We ran DD-PBE0 on HSE06 geometries on interstitial Cl in diamond cubic Si in Fd-3m (charge 0, spin 1/2, about C2 symmetry, nucleus: Cl with 2 Si at 2.17 Å, part of the defect, 2.17 Å from the atom with the most spin) (remark: the cell is far too small for this state; sensitive to the k-mesh) and found that its ³⁵Cl nuclear quadrupole coupling constant e²qQ/h is -34.5 MHz and its net spin within the atom's Voronoi cell is 0.006 electrons.
When the Cl_O-H_i associate in baddeleyite (ZrO2) (charge +1, spin 1/2, on the O site with 3 Zr at a mean 2.09 Å, about C1 symmetry, nucleus: Cl with 3 Zr at 2.44 to 2.64 Å and 4 O at 2.65 to 2.81 Å, part of the defect, 2.44 Å from the atom with the most spin) is calculated with r2SCAN on HSE06 geometries (remark: this charge is never the stable one), the ³⁵Cl nuclear quadrupole coupling constant e²qQ/h is 10.3 MHz and the net spin within the atom's Voronoi cell is 0.019 electrons.